HSE06 predicts that the (110) surface of Rh8Cu [I4/mmm] (5.6 Å film) has a work function φ of 4.86 eV.
MACE-MPA-0 (machine-learned potential) gives Pb3SSe2(11-20) [P-3m1, no. 164] (8.5 Å thick film) a surface energy γ of 0.21 J/m2.
r2SCAN-L gives a silver substitutional on silicon (site 1 of 2) in silicon diselenide [P2_1/c, no. 14] (with 12.5% silver) a computed widest DOS gap near the Fermi level E_F of 1.506 eV and a computed E_gap (HOMO-LUMO) of 0.000 eV. When undoped SiSe2 (phase not stated) is measured, the band gap is 2.4 eV.
HSE06 predicts that Sc3IrO7 [C222_1, no. 20] (remark: not the ground state) has a largest single-site spin moment (m_max) of 1.055 μ_B.
PBEsol gives Cu2ZrS3(100) [C2/m, no. 12] (9.1 Å thick film) a CBM depth below vacuum of 4.24 eV.
rMS-RPBEl gives Sn substituting for In (14-fold site) in Ca4MgIn3 [R-3m] (1 in 12) an electronic density of states near the Fermi level (within about 0.4 eV) of 0.458 states/eV per atom.
HSE12s predicts that Fe6Ga2N [P4/mmm, no. 123] has a largest single-site spin moment (m_max) of 3.291 μ_B.
optB88-vdW predicts that Ir5Rh4(100) [I4/mmm, no. 139] (12.1 Å thick film) (remark: doubtful: it includes the strain energy of another functional's geometry) has a surface energy γ of 2.85 J/m2.
r2SCAN gives Pd2In3(11-20) [P-3m1, no. 164] (4.5 Å thick film) an average nearest-neighbor distance of 2.787 Å, a z_max − z_min of the slab's atomic positions of 2.695 Å and a min. internuclear distance of 2.783 Å.
GAM gives a neutral Al-on-Sr antisite in SrAlSiN3 [P21] (48-atom cell, from the pure elements) (remark: doubtful: it includes the strain energy of another functional's geometry) an E_f of 2.58 eV.
PBEsol gives Al2SiS [I-42d, no. 122] a wavenumber of the lowest-lying optical phonon at the Brillouin zone centre (negative if imaginary) of 108.8 1/cm.
vdW-DF-C09 predicts that YZrSe3 [P-1, no. 2] has an electronic density of states near the Fermi level (within about 0.4 eV) of 0.473 states/eV per atom.
PBEsol predicts that a neutral Zn-on-Au antisite (site 1 of 3) in Sr2Au4Zn3Ga [P-4m2] (30-atom cell, from the pure elements) has an E_f of 0.62 eV.
WC predicts that a neutral cesium vacancy defect in cesium hydride [P-6m2, no. 187] (supercell of 36 atoms) (remark: doubtful: the moment doesn't fit the electron count, so bands are partly filled on this k-mesh) has a net spin magnetisation per cell of 0.500 μ_B and a largest single-site spin moment (m_max) of 0.031 μ_B.
PBEsol gives WRuCuNi [Pmmm, no. 47] a K_0 of 270 GPa.
r2SCAN+SOC gives the (110) surface of Ta3Nb2W5 [P2/m] (9.5 Å film) (remark: doubtful) an electronic density of states near the Fermi level (within about 0.2 eV) of 0.776 states/eV per atom.